Calculated properties

At the r2SCAN+U shifted to the HSE06 gap level, U2PuO6 (space group Immm) shows a refractive index at 589 nm (along a) of 2.45, a refractive index at 589 nm (along b) of 2.13 and a refractive index at 589 nm (along c) of 2.00.
At the r2SCAN shifted to the HSE06 gap level, K2RhS2 (space group Immm) shows a refractive index at 589 nm (along a) of 0.34, a refractive index at 589 nm (along b) of 2.42 and a refractive index at 589 nm (along c) of 2.00.